Compound; Space group; System; Method; Theoretical band gap E_g [eV]
BaSrBi2S5; #8; -; PBEsol; 1.36
Ti3C; #167; cell parameters taken from Ti3O; mBEEF; 0.00
Hf2S3Se; #164; -; r2SCAN; 1.06
PdAg2F6; P-31m; -; GW (G0W0 from HSE06); 2.94
Ba4ZnCd; #10; -; r2SCAN+D3(BJ); 0.00
Mo3S2Se3Te; #8; -; r2SCAN+D3(BJ); 0.89
MgCu2SiSTe3; #8; -; PBEsol; 0.81
KP3; I4/mcm; -; HSE06; 1.41